First-principles data

Formula; Space group; Theory; Average of the 12 shortest interatomic distances from the K site [Å]
ordered KGeBr1.5I1.5; Cm, No. 8; PBEsol; 4.072
HKO4S; P21/c, No. 14; PBEsol; 3.086